We ran SevenNet-0 (machine-learned potential) on Ni<sub>3</sub>Cu<sub>4</sub>Al<sub>5</sub> [Cmm2] (remark: doubtful: it relaxed to a cell whose proportions differ from the given one's by over 8%) and found that its lowest Γ-point phonon frequency excluding acoustic modes (imaginary reported as negative) is -105.2 cm^-1.